First-principles data

compound  space group  method  remark  energy of mixing ΔE_mix (reference states: IrO2 and WO2, both in space group P42/mnm) [meV/atom]
Ir1 O4 W1  I4_1md  SCAN  doubtful: it includes the strain energy of another functional's geometry  12.28